DFT results

| Compound | Space group | Case | Method | Remark | Result |
|---|---|---|---|---|---|
| MnFeGe | P-3m1 | (10-10) surface, ending in FeGe over 2 Mn | r²SCAN | - | work function 4.6 eV |
| RaRe2O8 | P-3m1 | - | r2SCAN+rVV10 | - | formation energy per atom -2.1 eV atom⁻¹ |
| (0001)-oriented PbSb2Te4 surface | R-3m | outermost layer Te, subsurface Sb, from the bulk band edges | r2SCAN+rVV10 | - | E_vac − E_CBM 4.3 eV |
| (100)-oriented K2SnBi surface | Pbcm | outermost layer Sn, subsurface K | r2SCAN+rVV10 | - | mean in-plane tensile surface stress 0.1 N/m |
| (101)-oriented Rb2HgO2 surface | I4/mmm | outermost layer Rb, subsurface O | r²SCAN | - | surface energy per unit area 0.3 J m⁻² |
| Li2W2O7 | P-1 | Ta_W, 2i Wyckoff site with reduced coordinates (0.19, 0.95, 0.84) | HSE06 | - | (2+/+) level relative to the valence band maximum 0.74 eV; (2+/+) level's depth below the conduction band minimum 4.37 eV; (+/-) level relative to the valence band maximum 1.47 eV; (+/-) level's depth below the conduction band minimum 3.64 eV |
| TlI-type SnS | - | N_S | r2SCAN+rVV10 with HSE06 band edges | By its imaginary polar vibration the perfect crystal would distort at 0 K, and these numbers are for the undistorted form | (0/-) level relative to the valence band maximum 0.00 eV; (0/-) level's depth below the conduction band minimum 0.56 eV |
| alpha-Al2O3 | R-3c | Ca_Al–Ti_Al pair | r²SCAN | - | complex binding energy ((Ca_Al–Ti_Al)[2+] formed from Ca_Al[+] + Ti_Al[+], energy cost of separating the pair) -0.03 eV; complex binding energy ((Ca_Al–Ti_Al)[+] formed from Ca_Al[0] + Ti_Al[+], energy cost of separating the pair) 0.35 eV; complex binding energy ((Ca_Al–Ti_Al)[0] formed from Ca_Al[-] + Ti_Al[+], energy cost of separating the pair) 0.70 eV; complex binding energy ((Ca_Al–Ti_Al)[-] formed from Ca_Al[-] + Ti_Al[0], energy cost of separating the pair) 0.15 eV; complex binding energy ((Ca_Al–Ti_Al)[2-] formed from Ca_Al[-] + Ti_Al[-], energy cost of separating the pair) -0.34 eV |